Formula & Symmetry & System & Theory & Remark & Result & lab value \\
\hline
YLu5Ru4Ni2 & I4/mmm & - & HSE06 hybrid DFT & - & density of states N(E) averaged over approximately E_F ± 0.4 eV 0.364 states/eV per atom & - \\
PbHgZn2Te2Se2 & P1 & - & MACE-MPA-0 (machine-learned potential) & - & E_f -0.4 eV per atom & - \\
Pt4MgGa5 & Cm & +2% uniaxial strain along [001], other dimensions held & r2SCAN meta-GGA & - & density of states N(E) averaged over approximately E_F ± 0.2 eV 0.250 states/eV per atom; strain energy E_s 4.142 meV per atom; uniaxial tensile stress (negative in compression) 3.896 GPa & - \\
SrCd2Sn2 & P2_1/m & - & r2SCAN meta-GGA & - & E_f -0.4 eV per atom & - \\
MgCo2BiO6 & R3 & at 16 GPa & PET-OMat-S (machine-learned potential) & - & average volume per atom 9 Å³/atom & - \\
PdAg6 & R-3m & at 10 GPa & DFT (PBEsol) & - & density of states N(E) averaged over approximately E_F ± 0.2 eV 0.263 states/eV per atom & - \\
HfZrO2Se2 & Pmm2 & - & rSCAN & - & computed smallest valence-to-conduction band gap at the same k-point 1.044 eV & - \\
Ag2NiAu9 & C2/m & - & EAM (force field) & - & average volume per atom 16 Å³/atom & - \\
PbSnTe2 & P4/mmm & - & DFT-LDA & - & bulk modulus K 50 GPa & - \\
AgNa4Cl5 & Immm & - & HSE06 hybrid DFT & - & computed smallest valence-to-conduction band gap at the same k-point 4.633 eV; Voigt–Reuss–Hill shear modulus 13.53 GPa; aggregate Young's modulus Y (VRH) 34.91 GPa; ν (Hill average) 0.290; isotropic aggregate V_P 4.049 km s⁻¹; S-wave velocity of the polycrystalline material 2.203 km s⁻¹ & - \\
Ni5Sn & R32 & spins ferromagnetic & HSE06 hybrid DFT & - & density of states N(E) averaged over approximately E_F ± 0.4 eV 0.341 states/eV per atom; spin polarisation near the Fermi level -18.96 %; maximum site-projected spin moment 0.920 μ_B & - \\
Ta3Nb2Rh & P4/mmm & +1.5% biaxial strain in the (001) plane & r2SCAN meta-GGA & - & density of states N(E) averaged over approximately E_F ± 0.2 eV 0.790 states/eV per atom; strain energy E_s 7.227 meV per atom; direction-averaged in-plane stress σ_ip (positive for tension) 4.617 GPa & - \\
pyrite-type PbO2 & - & +1% uniaxial strain along [111] & r2SCAN meta-GGA & - & lattice parameter a 5.385 Å; density 10.18 g/cm³; mean nearest-neighbour distance 2.194 Å; shortest bond length from Pb to its first coordination sphere 2.189 Å; longest center-to-vertex distance in the Pb coordination polyhedron 2.211 Å; average lateral strain -0.289 % & unstrained PbO2 (plattnerite (rutile type), P42/mnm): density = 9.42 g/cm³ \\
PbS2 & P4/nmm & on the lattice of NpS2 & DFT (PBEsol) & - & lowest zone-center optical phonon frequency (negative if imaginary) -30.60 cm-1 & - \\
Ba3Fe2PbO9 & P-3m1 & - & r2SCAN-L & - & total magnetic moment per atom 0.5 μ_B/atom & - \\
Ba3Pb5O8 & I4mm & - & PBEsol+D3(BJ) & doubtful: it includes the strain energy of another functional's geometry & E_f -1.7 eV per atom & - \\